Calculated properties

RPBE gives C at the Σ9 (221)[1-10] symmetric tilt grain boundary in bcc Mo (1.12 solute atoms per nm²) (remark: the same calculation in r2SCAN missed its lab check) a solute segregation energy from its most stable site in bulk Mo to the most favourable segregation site (negative for exothermic segregation) of -2.04 eV.